First-principles data

TiN(111) covered by 2/3 ML O + 1/3 ML OH, both on the N sites that continue the bulk lattice, surface Ti atom (bonded to 3 O, and to 2 O of the adsorbate; 0.6 Å above the adsorbate-free surface's top heavy atom) beside reacted O2 (turned into HO2 (with H from the slab, on Ti)), areal coverage of 1.08 per square nanometer by RPBE ΔSCF on r2SCAN+rVV10 geometries (remark: its lab check passed, but had no case like this; an idealized termination; other products may be lower) -> Ti 2p3/2 BE shift from the substrate signal 1.10 eV
clean C54 TiSi₂(001) surface, surface Ti atom (bonded to 8 Si, and to I of the adsorbate; level with the adsorbate-free surface's top heavy atom; one of 2 alike) beside intact adsorbed SiH2I2, areal coverage of 0.64 per square nanometer by PBEsol ΔSCF on r2SCAN+rVV10 geometries (remark: its lab check passed, but had no case like this; the thin slab distorts; the surface is metastable, as it has a lower form; at best metastable, as a reacted form is lower) -> Ti 2p3/2 BE shift from the substrate signal 0.46 eV